DFT results

formula, symmetry, method, result
Ca2MgIr3, P63/mmc, DFT-r2SCAN, shortest Ir–Ir bond length 2.64 angstrom; distance between the nearest magnesium and iridium atoms 2.69 angstrom; shortest Ca–Ca bond length 3.06 angstrom
La2HBr3, C2/m, r2SCAN+rVV10, distance between the nearest lanthanum and hydrogen atoms 2.42 angstrom; distance between the nearest lanthanum and bromine atoms 3.02 angstrom
ScIrSb, Pnma, DFT-r2SCAN, distance between the nearest iridium and antimony atoms 2.60 angstrom; distance between the nearest scandium and iridium atoms 2.86 angstrom
CuNiV4O12, C2, r2SCAN+U, distance between the nearest vanadium and oxygen atoms 1.64 angstrom; distance between the nearest copper and oxygen atoms 1.97 angstrom; distance between the nearest nickel and oxygen atoms 1.98 angstrom
La12Y6Sc, R-3, DFT-r2SCAN, shortest Y–Y bond length 3.56 angstrom; shortest La–La bond length 3.63 angstrom; distance between the nearest yttrium and scandium atoms 3.64 angstrom
Tl2Dy2ZrSe6, C2/m, r2SCAN+rVV10, distance between the nearest zirconium and selenium atoms 2.71 angstrom; distance between the nearest dysprosium and selenium atoms 2.84 angstrom; distance between the nearest thallium and selenium atoms 3.23 angstrom
GdCd2, P6/mmm, DFT-r2SCAN, shortest Cd–Cd bond length 2.86 angstrom; distance between the nearest gadolinium and cadmium atoms 3.35 angstrom
RbDyCdBr6, P-31c, r2SCAN+rVV10, distance between the nearest cadmium and bromine atoms 2.78 angstrom; distance between the nearest dysprosium and bromine atoms 2.79 angstrom; distance between the nearest rubidium and bromine atoms 3.37 angstrom
Cs2AgCeI6, Fm-3m, r2SCAN+U, distance between the nearest silver and iodine atoms 3.02 angstrom; distance between the nearest cerium and iodine atoms 3.12 angstrom; distance between the nearest cesium and iodine atoms 4.35 angstrom
Y3Rh2, R-3, DFT-r2SCAN, distance between the nearest yttrium and rhodium atoms 2.81 angstrom
RbNa2Tl3I6, C2/m, r2SCAN+rVV10, distance between the nearest sodium and iodine atoms 3.19 angstrom; distance between the nearest thallium and iodine atoms 3.36 angstrom; distance between the nearest rubidium and iodine atoms 3.50 angstrom
HfRhIn, Cmcm, DFT-r2SCAN, distance between the nearest hafnium and rhodium atoms 2.77 angstrom; shortest In–In bond length 2.81 angstrom